{"compound": "the fourth intermediate in the aqueous cleavage of the Si-N bond of Si(NHSiH3)2(NH2)-NH2 (a cluster model of silicon nitride) by water (helped by H2PO4⁻)", "system": "3 further explicit waters, etchant at 1 mol/L, associative path; at this point: adduct", "method": "B3LYP-D4/C-PCM", "Si(central)–N(leaving) bond length [Å]": 2.015}
{"compound": "the fourth intermediate in the aqueous cleavage of the Si-N bond of Si(NH2)2(OH)-N(SiH3)2 (a cluster model of silicon nitride) by acid hydrolysis with H3O⁺", "system": "3 further explicit waters, etchant at 1 mol/L, associative path; at this point: adduct", "method": "B3LYP-D4/C-PCM", "Si(central)–N(leaving) bond length [Å]": 2.023}
{"compound": "first saddle point along the Si–N bond-breaking path for Si(CH3)(NH2)2-NHSiH3 (SiCN cluster model) + H2O in the aqueous phase", "system": "3 further explicit waters, in pure water, associative path; at this point: Si-O forms", "method": "B3LYP-D4/C-PCM", "Si(central)–N(leaving) bond length [Å]": 1.721, "absolute value of the imaginary frequency [cm-1]": 144, "Si···O distance for the bond being formed [Å]": 2.481, "angle between the incoming and leaving groups at the reaction center [degrees]": 79}
{"compound": "second transition state in the aqueous cleavage of the Si-N bond of Si(OH)3-NH2 (a cluster model of silicon nitride) by water", "system": "6 further explicit waters, in pure water, associative path; at this point: H transfer", "method": "B3LYP-D4/C-PCM", "Si(central)–N(leaving) bond length [Å]": 1.943, "absolute value of the imaginary frequency [cm-1]": 569}